Computed values

NaRhSe₂ (No. 166) | WC | calculated widest band gap in the vicinity of the Fermi level 0.495 eV | calculated highest occupied to lowest unoccupied eigenvalue gap 0.495 eV
Mg₅Sc₄ (No. 139), In substituting for Mg (next to 8 Mg and 4 Sc), 10% In substitution | r2SCAN+SOC | DOS near E_F (about ±0.4 eV) 0.887 states/eV per atom
MgCoF₅ (No. 15), Sb substituting for Mg, 1 out of 8 | DFT (PBEsol) (remark: not the ground state) | substitution energy 3.0 eV
Ba₃SrCu₂As₂O₂ (No. 6) | MACE-MPA-0 (machine-learned potential) | formation energy from the elements -1.4 eV/atom
MgLaRhSi₂ (No. 119), (100)-oriented surface, 8.2 Å thick film | r2SCAN meta-GGA | work function φ 3.5 eV
Sn₂HgBi₂ (No. 2), (100)-oriented surface, 4.4 Å thick film | HSE06 hybrid DFT (remark: doubtful) | DOS near E_F (about ±0.2 eV) 0.503 states/eV per atom
MgPt₅Ag₂ (No. 139), (100)-oriented surface, 5.9 Å thick film | HSE06 hybrid DFT | calculated band gap 0.0 eV
KIBr₆ (No. 12), Cs substituting for K, 1 out of 4 | PET-OMAD-S (machine-learned potential) | substitution energy -0.3 eV
Zn2GaNO2 (Cmc21), (100) surface, 4.8 Å film | DFT (PBEsol) | valence band maximum below the vacuum level 5.6 eV
MgTiAu₄, thin film exposing the (010) face, thickness ≈ 9 Å, indexed as {001} in the underlying tetragonal cell, Hg substituted for the outermost Au | vdW-DF3-opt2 | work function φ 4.7 eV
In₅GaP₄Sb₂ (No. 8), Al substituting for In (site 2 of 5), 1 out of 15 | DFT (PBEsol) | calculated highest occupied to lowest unoccupied eigenvalue gap 0.000 eV
Zr2I2BrCl (P1) | DFT-LDA (remark: doubtful: the gap is so narrow that the bands may be inverted) | hole effective mass (harmonic mean over directions) 0.906 m0
Cs2U2O7 (C2/m), neutral O vacancy (4-fold site), 33-atom cell | DD-r2SCANH | total spin magnetic moment of the cell 2 μ_B | highest spin moment of any atom 1.106 μ_B
Cd₄ZnS₄Se (No. 160), (112̄0)-oriented surface, 8.2 Å thick film | r2SCAN meta-GGA | surface energy γ 0.4 J/m²
Zr₅In₃ (No. 193), neutral interstitial Zr, 32-atom supercell | HSE06 hybrid DFT | DOS near E_F (about ±0.4 eV) 0.758 states/eV per atom
Lu₅ScHf₂N₈ (No. 71) | PET-OMat-S (machine-learned potential) | modulus of rigidity (Hill average) 152.8 GPa | VRH Young's modulus 365.7 GPa | maximum zone-centre phonon frequency ω_max of the modelled cell 599.9 cm⁻¹ | Sc₃HfN₄–Lu₃HfN₄ mixing energy (Cmmm endmembers as reference) 12.43 meV atom⁻¹ | Poisson's ratio from the Hill-averaged bulk and shear moduli 0.196 | polycrystalline longitudinal sound velocity 5.958 km/s
FrLuS₂ (No. 166) | mBEEF | volume 29 Å³/atom
Zn₆S₂SeTe₃ (No. 8), neutral Se-on-Te antisite defect (site 2 of 3), 36-site supercell, all Δμ = 0 relative to the elemental phases | r2SCAN meta-GGA | formation enthalpy -0.6 eV
LiLuNiGe (No. 216), Na substituting for Li, 1 out of 8 | r2SCAN meta-GGA | unit-cell parameter a 6.196 Å | doped-site bond distance d_avg, averaged over the 8 nearest neighbours 2.737 Å | per-atom volume change ΔV/V_0 1.458 %
ZrPd₄Zn₅ (No. 123), (110)-oriented surface, 6.5 Å thick film | HSE12s (remark: doubtful) | DOS near E_F (about ±0.2 eV) 0.299 states/eV per atom
ScGa₃Al₃N₇ (No. 8), neutral N-site vacancy (site 5 of 7), 42-atom supercell | DD-RSH-CAM | calculated highest occupied to lowest unoccupied eigenvalue gap 1.721 eV | total spin magnetic moment of the cell 1 μ_B | highest spin moment of any atom 0.152 μ_B
Pt8Ni (I4/mmm), (100) surface, 4.1 Å film | r2SCAN meta-GGA | DOS near E_F (about ±0.2 eV) 1.025 states/eV per atom | spin polarisation of the electronic states near the Fermi level -43.42 % | highest spin moment of any atom 1.092 μ_B
Cd2ZnS2Te (P3m1), (11-20) surface, 4.1 Å film | vdW-DF2 | valence band maximum below the vacuum level 6.1 eV
Li3BaNb4O12 (Im-3), neutral C interstitial, 40-atom cell, from the pure elements | HSE06 hybrid DFT (remark: doubtful: it includes the strain energy of another functional's geometry) | formation enthalpy 4.2 eV
AuAlS₂ (No. 84) | HSE06 hybrid DFT | volume 30 Å³/atom
Cu4SnGeTe6 (Cm) | DFT (PBEsol) | DOS near E_F (about ±0.4 eV) 0.235 states/eV per atom | Cu₂SnTe₃–Cu₂GeTe₃ mixing energy (Cm endmembers as reference) 2.461 meV atom⁻¹
güggenite (MgCu₂O₃), N substituting for O (4-fold site), 1 out of 24 | r2SCAN meta-GGA | DOS near E_F (about ±0.4 eV) 0.321 states/eV per atom
V₅Ge (No. 65), (010)-oriented surface, 18.4 Å thick film | MACE-MPA-0 (machine-learned potential) | surface energy γ 2.8 J/m²
YRh₂Zn₂ (No. 127), (100)-oriented surface, 10.8 Å thick film | r2SCAN meta-GGA | work function φ 4.4 eV
ZrMo₂O₈ (No. 12) | HSEsol | optical absorption threshold at 10 per micron 4.513 eV | R at 589 nm 13.14 % | refractive index at 589 nm 2.137 | 589 nm extinction coefficient 0.000 | refractive index at 193 nm 1.931 | 193 nm extinction coefficient 1.065
Mg3ZrPt2 (Pmc21), (110) surface, 7.4 Å film | r2SCAN meta-GGA | work function φ 3.7 eV
WPt₂Ni₂ (No. 12), (001)-oriented surface, 8.6 Å thick film | BEEF-vdW | DOS near E_F (about ±0.2 eV) 1.144 states/eV per atom